DFT results

Q: What does DFT-r2SCAN give for a neutral H interstitial in In6NAs5 in Cm (36-atom cell, from the pure elements)?
A: The ΔE_f is 0.28 eV.

Q: What does DFT-PBEsol give for the neutral In self-interstitial in In5NP4 in Cm (30-atom supercell, referenced to the pure elements) (remark: doubtful: a reported test of magnetic order or of stability may not show what is said of it)?
A: The ΔE_f is 0.57 eV.

Q: What does DFT (LDA) give for the neutral C self-interstitial in CGe5 in P-3m1 (Ge-rich limit, 36-atom supercell) (remark: doubtful: it includes the strain energy of another functional's geometry)?
A: The ΔE_f is -1.50 eV.

Task: estimate the DFT-HSE06 result for a neutral vacancy on the Ge sublattice in GeLa2Rh3 in P6_3/mmc (36-atom supercell, referenced to the pure elements) (remark: doubtful: it includes the strain energy of another functional's geometry).
Answer: ΔE_f 2.56 eV

Q: What does DFT-PBEsol give for a neutral U vacancy in UAsSb in P4/nmm (24-atom cell, from the pure elements)?
A: The ΔE_f is 3.20 eV.

Task: estimate the DFT-PBEsol result for neutral Ga on the Zr site (15-fold site) in GaOZr3 in Cmcm (30-atom supercell, referenced to the pure elements).
Answer: ΔE_f 1.24 eV

Task: estimate the PET-OMat-S (machine-learned potential) result for a neutral vacancy on the C sublattice in CNVZr in R-3m (32-atom supercell, referenced to the pure elements).
Answer: ΔE_f 0.47 eV

Task: estimate the DFT-r2SCAN result for a neutral vacancy on the Mn sublattice in MnRh2Ti3 in P4/mmm (24-atom supercell, referenced to the pure elements).
Answer: ΔE_f 1.61 eV

Q: What does DFT-PBEsol give for neutral Ga on the Ti site in CoGaMnTi in F-43m (32-atom supercell, referenced to the pure elements)?
A: The ΔE_f is 0.65 eV.

Q: What does MACE-MPA-0+D3(BJ) (machine-learned potential) give for a neutral vacancy on the I sublattice (site 1 of 2) in Br2I2Pt in P-1 (30-atom supercell, referenced to the pure elements)?
A: The ΔE_f is 2.03 eV.

Q: What does DFT-PBEsol give for a neutral vacancy on the Cu sublattice (6-fold site) in Cu4GaY in Cmmm (36-atom supercell, referenced to the pure elements)?
A: The ΔE_f is 1.00 eV.

Q: What does DFT-r2SCAN give for the neutral Co self-interstitial in BaCoO6Os in P312 (27-atom supercell, referenced to the pure elements) (remark: doubtful)?
A: The ΔE_f is -0.95 eV.

Task: estimate the optPBE-vdW result for a neutral vacancy on the In sublattice (next to 1 In and 3 Se) in GaInSe2 in P-6m2 (48-atom supercell, referenced to the pure elements) (remark: doubtful: it includes the strain energy of another functional's geometry).
Answer: ΔE_f 2.28 eV

Task: estimate the DFT-HSE06 result for a neutral vacancy on the Pd sublattice (site 2 of 2) in Pd4PtSe8 in R-3m (52-atom supercell, referenced to the pure elements) (remark: doubtful: it includes the strain energy of another functional's geometry).
Answer: ΔE_f 3.46 eV

Task: estimate the DFT-PBEsol result for a neutral vacancy on the Ta sublattice in Nb5RhTa2 in I4/mmm (32-atom supercell, referenced to the pure elements).
Answer: ΔE_f 3.37 eV

Q: What does DFT (LDA) give for a neutral vacancy on the O sublattice (6-fold site) in Mg6MnO8 in Fm-3m (30-atom supercell, referenced to the pure elements) (remark: doubtful: it includes the strain energy of another functional's geometry)?
A: The ΔE_f is 7.30 eV.

Q: What does r2SCAN+D3(BJ) give for a neutral vacancy on the In sublattice (13-fold site) in Ag4CuIn in Cm (36-atom supercell, referenced to the pure elements)?
A: The ΔE_f is 1.11 eV.

Task: estimate the DFT-r2SCAN result for a neutral vacancy on the Cd sublattice (site 2 of 2) in Cd2Hg2MgS5 in Imm2 (30-atom supercell, referenced to the pure elements).
Answer: ΔE_f 4.42 eV

Task: estimate the SOGGA result for a neutral Te vacancy in Y3GeTe2 in Immm (30-atom cell, from the pure elements) (remark: doubtful: it includes the strain energy of another functional's geometry).
Answer: ΔE_f 3.90 eV

Task: estimate the rMS-RPBEl result for a neutral Se-on-Sn antisite (site 2 of 2) in TaSn2S3Se3 in P3m1 (36-atom cell, from the pure elements) (remark: doubtful: it includes the strain energy of another functional's geometry).
Answer: ΔE_f 1.93 eV

Q: What does rSCAN give for a neutral Au vacancy (11-fold site) in MgAu5Al in P4/mmm (28-atom cell, from the pure elements) (remark: doubtful: it includes the strain energy of another functional's geometry)?
A: The ΔE_f is 0.90 eV.

Q: What does DFT-HSE06 give for a neutral vacancy on the Mo sublattice (12-fold site) in MoW in R3 (Mo-rich limit, 32-atom supercell) (remark: doubtful: it includes the strain energy of another functional's geometry)?
A: The ΔE_f is 4.35 eV.

Task: estimate the MACE-MPA-0+D3(BJ) (machine-learned potential) result for neutral interstitial Li in Cl4H2O2Rb2Se in Cmc2_1 (44-atom supercell, referenced to the pure elements).
Answer: ΔE_f -2.62 eV

Task: estimate the PET-MAD-S 1.6 (machine-learned potential) result for a neutral vacancy on the W sublattice (site 2 of 3) in S7SeSnW3 in P3m1 (36-atom supercell, referenced to the pure elements) (remark: doubtful: it includes the strain energy of another functional's geometry).
Answer: ΔE_f 5.28 eV